| compound | space group | theory | result |
|---|---|---|---|
| HfZrH4 | P4/mmm | hybrid DFT (HSE06) | density of states within about 0.4 eV of the Fermi level 0.164 states/eV per atom |
| ScAsO4 (scandium arsenate) | Cmmm | DFT (r2SCAN) | formation energy -2.33 eV per atom |